r²SCAN predicts that Na2LaInTe4 (space group P2/m) has a calculated band gap Eg of 0.3 eV.

SCAN predicts that C11b Cr2Al (space group I4/mmm) (-2% uniaxial strain along [100]) has a volume of 12 Å3/atom.